DFT results

Within r2SCAN + T-matrix, substitutional Bi on the Al site in alpha-Al2O3 (R-3c) (q = +2) (remark: not checked against measurements; the defect's scattering is probably a little low; a charged defect's resonance can depend on the cell's size) is found to have a lowest phonon scattering resonance frequency (sharp or broad) from phase-shift analysis of 3.5 THz.